At the LAK level, ScAgGe (P-62m) (r2SCAN structure) shows a mean Fermi velocity vF of 3.37 ×10⁵ m/s.
According to LAK, Hf3Nb2Ga3 (P6_3/mcm, no. 193) (r2SCAN-optimized geometry) has a mean Fermi velocity vF of 4.11 ×10⁵ m/s.
According to LAK, Nb5Si3B (P6_3/mcm, no. 193) (r2SCAN-optimized geometry) has a mean Fermi velocity vF of 4.29 ×10⁵ m/s.
At the DFT-PBEsol level, HfI3 (P6_3/mcm, no. 193) (r2SCAN-optimized geometry) (remark: without dispersion, so weakly bound layers or chains may lie too far apart) shows a mean Fermi velocity vF of 5.18 ×10⁵ m/s.
At the r²SCAN + spin-orbit coupling level, ZrRhP (Pnma, no. 62) (r²SCAN meta-GGA geometry, axes labelled c, a, b from longest to shortest) (remark: its Fermi surface is small, so slight doping could change this greatly) shows a mean Fermi velocity vF of 3.03 ×10⁵ m/s.
According to LAK, NiAsSe (P2_13, no. 198) (r2SCAN-optimized geometry) has a mean Fermi velocity vF of 4.02 ×10⁵ m/s.
According to LAK, LuAgSn (P-62m, no. 189) (r2SCAN-optimized geometry) has a mean Fermi velocity vF of 5.22 ×10⁵ m/s.
According to DFT-r2SCAN, Zr2NiP (P21/m) (r2SCAN structure, axes b < a < c) has a mean Fermi velocity vF of 3.55 ×10⁵ m/s.
At the DFT-HSE06 level, Ta2CrB2 (P4/mbm, no. 127) (r2SCAN-optimized geometry) shows a mean Fermi velocity vF of 4.28 ×10⁵ m/s.
At the LAK level, 211 MAX phase Nb2AlC (r2SCAN-optimized geometry) shows a mean Fermi velocity vF of 6.31 ×10⁵ m/s.
At the DFT-r2SCAN level, Nb7P4 (C2/m, no. 12) (r2SCAN-relaxed structure, b < c < a) shows a mean Fermi velocity vF of 3.07 ×10⁵ m/s.
At the LAK level, LiIrIn2 (Fm-3m, no. 225) (r2SCAN-optimized geometry) shows a mean Fermi velocity vF of 10.0 ×10⁵ m/s.
According to r²SCAN + spin-orbit coupling, MoAl12 (Im-3, no. 204) (r2SCAN-optimized geometry) has a mean Fermi velocity vF of 6.23 ×10⁵ m/s.
At the DFT-HSE06 level, YNi4P2 (P4_2/mnm, no. 136) (r2SCAN-optimized geometry) shows a mean Fermi velocity vF of 3.67 ×10⁵ m/s.
At the DFT-HSE06 level, Nb4NiSi (P4/mcc) (r2SCAN structure) shows a mean Fermi velocity vF of 2.73 ×10⁵ m/s.
At the DFT-PBEsol level, SrCu2Sn2 (C2/m, no. 12) (r2SCAN-relaxed structure, b < c < a) shows a mean Fermi velocity vF of 7.47 ×10⁵ m/s.
According to r²SCAN + spin-orbit coupling, SrPdCd2 (Cmcm) (r2SCAN structure, axes a < c < b) has a mean Fermi velocity vF of 6.62 ×10⁵ m/s.
At the LAK level, RbHg2 (Imma, no. 74) (r2SCAN-optimized geometry with lattice parameters a < b < c) shows a mean Fermi velocity vF of 6.19 ×10⁵ m/s.
At the DFT-HSE06 level, SrAuSi3 (I4mm, no. 107) (r2SCAN-optimized geometry) shows a mean Fermi velocity vF of 10.8 ×10⁵ m/s.
According to LAK, LiRhAl2 (Fm-3m, no. 225) (r2SCAN-optimized geometry) has a mean Fermi velocity vF of 9.25 ×10⁵ m/s.
At the LAK level, PdAsS (P213) (r2SCAN structure) shows a mean Fermi velocity vF of 3.64 ×10⁵ m/s.
At the LAK level, La5RuPb3 (P63/mcm) (r2SCAN structure) shows a mean Fermi velocity vF of 2.49 ×10⁵ m/s.
At the LAK level, kotulskite (PdTe) (P63/mmc) (r2SCAN structure) shows a mean Fermi velocity vF of 7.26 ×10⁵ m/s.
According to LAK, La3Pd5Si (Imma, no. 74) (at the r2SCAN equilibrium geometry, lattice constants ordered a < c < b) has a mean Fermi velocity vF of 3.33 ×10⁵ m/s.
At the DFT-r2SCAN level, HfAuGa (P-6m2, no. 187) (r2SCAN-optimized geometry) shows a mean Fermi velocity vF of 4.57 ×10⁵ m/s.
At the LAK level, ZrIrSi (Pnma, no. 62) (r²SCAN meta-GGA geometry, axes labelled c, a, b from longest to shortest) shows a mean Fermi velocity vF of 3.19 ×10⁵ m/s.
At the r²SCAN + spin-orbit coupling level, L12 Cu3Au (Pm-3m, no. 221) (r2SCAN-optimized geometry) shows a mean Fermi velocity vF of 10.2 ×10⁵ m/s.
According to r²SCAN + spin-orbit coupling, BaCu2As2 (I4/mmm, no. 139) (r2SCAN-optimized geometry) has a mean Fermi velocity vF of 5.68 ×10⁵ m/s.
According to LAK, Hf6NiSb2 (P-62m, no. 189) (r2SCAN-optimized geometry) has a mean Fermi velocity vF of 4.39 ×10⁵ m/s.
At the r²SCAN + spin-orbit coupling level, Heusler MgNi2Sn (r2SCAN-optimized geometry) shows a mean Fermi velocity vF of 7.09 ×10⁵ m/s.
At the LAK level, Hf5ZnSb3 (P63/mcm) (r2SCAN structure) shows a mean Fermi velocity vF of 4.21 ×10⁵ m/s.
At the DFT-HSE06 level, Y3Ni4B4C3 (I4/mmm) (r2SCAN structure) shows a mean Fermi velocity vF of 5.04 ×10⁵ m/s.